Computed values

Task: estimate the HSE06 ΔSCF on r2SCAN+rVV10 geometries result for a Mo atom (bonded to 6 F) of intact adsorbed MoF6 on HfO2(-111) (monoclinic, fluorinated, F coverage 18.3 nm⁻²) (adsorption density 0.76 nm⁻²) (remark: its lab check passed, but had no case like this; the surface is metastable, as it has a lower form; its calibration, in a metal, may not carry over; a bond of the surface opens; less sure, as electrons probably drifted into a level that the hole pulls down; functionals disagree widely; less sure for a transition metal in a compound).
Answer: binding energy E_b of the molybdenum 3d5/2 level with respect to the vacuum level of the surface without adsorbates (calibrated to one measured line) 243.99 eV

Task: estimate the PBEsol result for F diffusion along the Σ9 (114)[1-10] symmetric tilt grain boundary in fcc Rh (remark: the same calculation in r2SCAN missed its lab check).
Answer: vacancy-mediated migration barrier of substitutional F on Rh sites along [1-10], as an F–vacancy pair 1.69 eV, vacancy-mediated migration barrier of substitutional F on Rh sites along [22-1], as an F–vacancy pair 2.06 eV, migration activation energy E_m of the F interstitial along [1-10] 0.65 eV and migration activation energy E_m of the F interstitial along [22-1] 1.98 eV

Task: estimate the HSE06 (partly with r2SCAN force constants) + T-matrix and Boltzmann transport result for S_O in tetragonal rutile stannic oxide (uncharged defects, concentration 1×10^20 cm^-3) (remark: the same calculation in r2SCAN missed its lab check).
Answer: lattice thermal conductivity perpendicular to the c axis at 300 K 31.5 W m⁻¹ K⁻¹ and κ_L ∥ c at 300 K 47.4 W m⁻¹ K⁻¹

Q: What does r2SCAN give for a Zn atom (bonded to 4 O; 3.13 Å from the defect) at an O vacancy holding one H (charge -1; as H on metal; the missing O was bonded to 1 In, 1 Ga and 1 Zn; nearest metals Zn at 2.2 Å, Ga at 2.2 Å, In at 2.5 Å, Ga at 2.8 Å and Zn at 3.1 Å) in amorphous indium gallium zinc oxide with an atomic ratio of In:Ga:Zn = 1:4:1 (remark: such values missed their lab check; a learned potential made the glass; it may ionize in a larger cell; metals trap two of the electrons, and in HSE06 such forms are almost never as stable as charge +1)?
A: The electric quadrupole interaction constant C_Q(⁶⁷Zn) is -17.6 MHz and the EFG tensor asymmetry is 0.26.

Q: What does PBE0-D3(BJ)/SMD//B3LYP-D4 give for the aqueous cleavage of the Si-O bond of the silicon oxynitride cluster model Si(NH2)3-OSiH3 by HF with HCl (1 M pre-complexed etchant, +3 explicit H2O, associative route, alternative to the lowest route found) (remark: this method missed its lab check)?
A: The ΔG‡(25 °C, largest rise from reactants or any earlier minimum) is 99.7 kJ mol⁻¹.

Q: What does PBEsol on r2SCAN geometries give for Cd on Co's site in CoSi2 (Fm-3m) (rich limits set by the pure elements or spontaneous vacancies, ignoring other compounds) (remark: not checked against measurements)?
A: The Cd impurity formation energy in the Co-rich limit, referenced to bulk Cd is 3.94 eV and the Cd impurity formation energy in the Si-rich limit, referenced to bulk Cd is 2.20 eV.

Q: What does r2SCAN give for the 19 O atoms (those within 4 Å of the defect) at an O vacancy with one H 3.6 Å away (charge -1; as H on metal; the missing O was bonded to 1 Ga and 3 Zn; the metals nearest to the vacant site are Zn at 1.2 Å, Ga at 1.6 Å, Zn at 2.4 Å, Ga at 3.0 Å and Ga at 3.5 Å) in amorphous indium gallium zinc oxide with an atomic ratio of In:Ga:Zn = 1:3:2 (remark: not checked against measurements; a learned potential made the glass; metals trap two of the electrons, and in HSE06 such forms are almost never as stable as charge +1; without the cell's charged background, about 0.2 eV higher per unit of positive charge)?
A: The average initial-state O 1s BE shift vs. the same atoms in the defect-free cell is -0.04 eV.

Task: estimate the RPBE result for a dangling orbital on arsenic back-bonded to two Ga atoms close to where Al2O3 meets the As-terminated (001) face of GaAs (0.7 Å into the GaAs from interface 1, the upper As-terminated (001) face of GaAs against Al2O3, total charge 0, reaction: among the atoms of As• + HCl, a step that breaks Cl-H and forms As-H and Al-Cl) (remark: one path at one site in one model; not checked against measurements).
Answer: E_IS − E(DB⁰) − E(HCl, gas) 1.37 eV

Q: What does PBE0-D3(BJ)//ωB97X-D3(BJ) give for the pre-reaction complex of the gas-phase protolysis RuCl4 + HN(CH3)2 → Ru(N(CH3)2)Cl3 + HCl (singlet state) (remark: not checked against measurements; a ground state's spin is unsure; spin-contaminated)?
A: The H − H(separated reactants) at 298 K is -124.4 kJ mol⁻¹.

Task: estimate the r2SCAN+rVV10 on r2SCAN geometries result for an Ir atom inserted into amorphous GeO2 (0 charge state, average over supercells) (remark: not checked against measurements; a learned potential made the glass).
Answer: energy barrier to migrate 10 Å from the most stable site 2.44 eV

Q: What does r2SCAN+rVV10 give for a surface P atom (bonded to 3 In, and to N of the adsorbate; 0.3 Å below the adsorbate-free surface's top heavy atom) beside reacted Sn(NMe2)4 (split into C6H18N3Sn (on In) and C2H6N (on P)) on bare InP(110) surface (adsorption density 0.68 nm⁻²) (remark: other products may be lower)?
A: The shortest P–In bond is 2.54 Å, the longest P-In bond distance is 2.58 Å and the length of the P-N bond to the adsorbed species is 1.73 Å.

Q: What does rev-vdW-DF2 give for the reaction Al(N(CH3)2)3* → Al(N(CH3)2)2* + N(CH3)2* on Al/Ni-terminated NiAl(110) precovered with 3.0 (EtCp) per nm² (1.64 nm² of surface per periodic cell) (remark: this method missed its lab check on clean surfaces' barriers; it may split as it lands; the layer rearranges into a higher form than its reference, and a lower one may exist)?
A: The activation energy (E_a) relative to the adsorbed reactant state is 2.11 eV.